Calculated properties

Within HSE06 on r²SCAN geometries, an O atom (bonded to 1 Ga and 3 Zn; 3.34 Å from the defect) at interstitial H (charge -1; as a hydroxyl; nearest metals Zn at 2.4 Å, Zn at 2.4 Å, Zn at 2.6 Å, Zn at 2.7 Å and In at 2.7 Å) in amorphous indium gallium zinc oxide with an atomic ratio of In:Ga:Zn = 1:3:6 (remark: such values missed their lab check; a learned potential made the glass; it may ionize in a larger cell; metals trap two of the electrons, and in HSE06 such forms are almost never as stable as charge +1) is found to have a nuclear quadrupole coupling constant C_Q of ¹⁷O of -1.61 MHz.